Crystal & Space group & Functional & Remark & Result \\
\hline
TaV$_2$Cr$_4$Mo & Pmmm & DFT-r2SCAN & - & DOS within ~0.2 eV of E$_F$ 0.644 states/eV per atom; G$_H$ 77.93 GPa; Hill Young's modulus E$_H$ 210.8 GPa; Poisson's ratio from the Hill-averaged bulk and shear moduli 0.353; longitudinal wave speed c$_L$ in a polycrystal 6.076 km/s; transverse elastic wave velocity in the polycrystal 2.897 km/s \\
AuAgPdSn & Ama2 & DFT-r2SCAN & doubtful: two programs disagree under PBEsol & 193 nm refractive index 1.347 \\